Compound & System & Functional & Remark & Result \\
\hline
Ni(CH$_2$CHCH$_2$)$_2$ adsorbate on the NiSi(111) slab with mixed Ni–Si termination and a pre-existing Ni adlayer of 7.8 atoms/nm² & 1.16 nm² cell & r2SCAN+rVV10//rev-vdW-DF2 & the same calculation in rev-vdW-DF2 missed its lab check on clean surfaces; an adsorbed state may be short-lived & adsorption energy ΔE$_{ads}$ (exothermic negative) -4.55 eV \\
interstitial fluorine in amorphous indium gallium zinc oxide (In:Ga:Zn = 3:1:1) & mean over sites & HSE06 (relaxed in HSE06) + transition-state theory with r2SCAN prefactors & a learned potential made the glass; not checked against measurements; a lower hop is often missed; one hop doesn't show how mobile it is & log10 of the F hopping rate in s⁻¹ over the lowest barrier, charge state -1, at 100 °C 1.1; log10 of the F hopping rate in s⁻¹ over the lowest barrier, charge state -1, at 250 °C 4.5; log10 of the F hopping rate in s⁻¹ over the lowest barrier, charge state -1, at 400 °C 6.4 \\